compound & symmetry & theory & result \\
\hline
KPbCrCl6 & P312 & hybrid DFT (HSE06) & sizes of the largest moments within atomic spheres (Cr) 2.77 μB \\
Sr2LaPtO6 & P21/c & hybrid DFT (HSE06) & sizes of the largest moments within atomic spheres (Pt) 0.41 μB; sizes of the largest moments within atomic spheres (O) 0.11 μB \\